With DFT-r2SCAN, we obtain for W replacing Zr in non-crystalline ZrO (atomic ratio Zr:O = 33.3:66.7) (mean value for the sites sampled) (remark: the same calculation in HSE06 failed its lab check; a learned potential made the glass) an ε(+2/+1) − E_v of 2.39 eV, an ε(+1/0) − E_v of 2.94 eV and an ε(0/-1) − E_v of 3.49 eV.